Calculated properties

Ni4 Pu1 (C2/m, No. 12)
functional: DFT-r2SCAN
elastic stiffness C44: 58.4 GPa
elastic stiffness C55: 69.0 GPa
elastic stiffness C66: 60.5 GPa
elastic stiffness C15: -4.2 GPa
elastic stiffness C25: 7.5 GPa
elastic stiffness C35: -5.0 GPa